First-principles data

Task: estimate the r2SCAN+rVV10//rev-vdW-DF2 result for Cl loss from Al(CH3)2Cl* to give Al(CH3)2* and Cl* on the Al-terminated (110) facet of Al3Ta already carrying 17.2 Al adatoms per nm² (periodic surface cell of 1.4 square nanometres) (remark: this method puts whole depositions too far uphill).
Answer: ΔE_r (each adsorbed species calculated separately) -0.22 eV

Task: estimate the PBEsol ΔSCF on r2SCAN+rVV10 geometries result for an In atom (in C2H6In; bonded to 2 C, and to 2 O of the surface) of the adsorbed product of the step O-H* + InMe3 → O-InMe2* + CH4 on TiN(111), with a full layer of O in the places of the next N, and H on one O in three (coverage 1.08 per nm²) (remark: not checked against measurements; an idealized termination; the product may have lower forms).
Answer: work-function-corrected In 3d5/2 core-level shift relative to In bonded to 3 C in gaseous InMe3 (adsorbate-free surface Φ added) -1.89 eV

Task: estimate the DFT (r2SCAN) result for the sulfur–silicon complex (S_{C}–Si_{C}) in 4H-silicon carbide (4H polytype, charge +2, C1 symmetry, local vibrational mode: the 2nd highest of 3, in a phonon gap) (remark: its lab check passed, but had no case like this).
Answer: harmonic vibrational frequency shift on substituting ³⁰Si for the defect's ²⁸Si -10.4 1/cm and ²⁸Si→³⁰Si isotope shift of the harmonic frequency at one Si atom 2.14 Å from the defect's Si -6.4 1/cm

Task: estimate the HSE06 on r2SCAN geometries result for substitutionally Zr-doped Zn2SnO4 (P4122) (6.25% of Zn sites, 1.5×10²¹ cm⁻³) (neutral dopant in a periodic supercell, site coordinated by 6 O, undoped r2SCAN lattice parameters, site symmetry 2, without SOC) (remark: this method missed its lab check; another form is close in energy, and other methods may prefer it).
Answer: calculated doped-minus-undoped band gap difference using the host-like band edges -0.207 eV

Q: What does optB88-vdW//rev-vdW-DF2 give for the reaction Al(EtCp)(CH3)* → Al(CH3)* + (EtCp)* on Al/Ru-terminated RuAl(110) (remark: the same calculation in rev-vdW-DF2 missed its lab check; an adsorbate's ring lies on the surface, and has nearly left its metal)?
A: The forward activation barrier from the adsorbed reactant is 0.07 eV.

Task: estimate the rev-vdW-DF2//r2SCAN+rVV10 result for WF6 on a hydroxylated MgO(111) slab, bridging OH density 13.1 nm⁻² (coverage 1.09 per nm², reacted: split into WOF5 (with O from the surface, unbound) and F (on Mg), 1 W-F bond opened) (remark: not checked against measurements; other products may be lower).
Answer: E_ads for reactive adsorption from the gas phase (negative if exothermic) -2.13 eV

Task: estimate the HSE06 on r2SCAN geometries result for a Zn atom (bonded to 4 O; 3.46 Å from the defect) at interstitial H (charge -1; as a hydroxyl; nearest metals Ga at 2.3 Å, Zn at 2.3 Å, Zn at 2.6 Å, Zn at 2.7 Å and Zn at 2.8 Å) in amorphous In-Ga-Zn oxide (In:Ga:Zn = 1:3:6) (remark: such values missed their lab check; a learned potential made the glass; metals trap two of the electrons, and in HSE06 such forms are almost never as stable as charge +1; the sign means little, as η is near 1).
Answer: ⁶⁷Zn quadrupolar coupling constant C_Q 18.5 MHz

Q: What does DFT (r2SCAN) give for bulk ZnSe (F-43m) in which 1.56% of the zinc sites are occupied by sodium (impurity density 3.4×10²⁰ cm⁻³) (regularly spaced neutral dopants, constrained to the pristine r2SCAN cell) (remark: not checked against measurements)?
A: The mean lattice strain Δa/a on cell relaxation is 0.143 %, the linear lattice strain per unit dopant concentration is 4.16 Å³ and the calculated bandgap shift caused solely by the dopants' lattice strain is -0.018 eV.